Calculations on Pm-3n Nb3Au(100) on P63/mmc Mg(10-10) with r2SCAN+rVV10 yield a W_sep of 2.72 J/m^2, a d_min (film–substrate) of 2.53 Å and a contact potential difference Φ(Nb3Au) − Φ(Mg) of 0.945 eV. With r2SCAN+rVV10, we obtain for body-centered cubic niobium(110) deposited on columbite-type magnesium niobate (100) a d_min (film–substrate) of 1.96 Å and an interface dipole of 2.35 eV.